monoclinic Ga2B2NAs3 (No. 8) | DFT-HSE06 | lowest zone-center optical phonon frequency (negative if imaginary): -597.1 1/cm
trigonal Zn3Se2Te (No. 156) | Stillinger-Weber (force field) | lowest zone-center optical phonon frequency (negative if imaginary): 61.52 1/cm
tetragonal InAgAuPd (No. 119) | DFT-PBEsol | lowest zone-center optical phonon frequency (negative if imaginary): 90.20 1/cm
trigonal Mn3Cd3S2Se4 (No. 164) | DFT-r2SCAN (remark: not the ground state) | lowest zone-center optical phonon frequency (negative if imaginary): 40.51 1/cm
trigonal ordered MoS0.5Te1.5 (No. 164), -1% biaxial strain in the (0001) plane | r²SCAN+rVV10 | lowest zone-center optical phonon frequency (negative if imaginary): 15.79 1/cm
orthorhombic NbTaMo2C4 (No. 25) | DFT-PBEsol | lowest zone-center optical phonon frequency (negative if imaginary): 68.50 1/cm
monoclinic Sc3AsS2Se4 (No. 8), +2.25% uniaxial strain along [010], other dimensions held | r²SCAN+D3(BJ) | lowest zone-center optical phonon frequency (negative if imaginary): 60.24 1/cm
trigonal ZnCdSSe (No. 156), -2.4% biaxial strain in the (0001) plane, other dimensions held | DFT-r2SCAN | lowest zone-center optical phonon frequency (negative if imaginary): 23.41 1/cm
tetragonal NiFePt2Ca4N2 (No. 139), -1.6% biaxial strain in the (001) plane | DFT-PBEsol | lowest zone-center optical phonon frequency (negative if imaginary): 37.62 1/cm
tetragonal Ni4Fe (No. 87) | SevenNet-0 (machine-learned potential) | lowest zone-center optical phonon frequency (negative if imaginary): 172.2 1/cm
tetragonal Ag4LiH5 (No. 87), on the lattice of LiAg4F5 | DFT-PBEsol | lowest zone-center optical phonon frequency (negative if imaginary): -569.0 1/cm
GeC (R-3m) | DFT-PBEsol | lowest zone-center optical phonon frequency (negative if imaginary): 130.9 1/cm | lattice thermal conductivity (κxx + κyy + κzz)/3 at 300 K: 142.5 W/mK | lattice contribution to the thermal conductivity normal to the c axis at 300 K: 150.6 W/mK | c-axis phonon thermal conductivity κph at T = 300 K: 126.4 W/mK | Tr(κL)/3 at 300 K with zero isotopic mass variance: 217.0 W/mK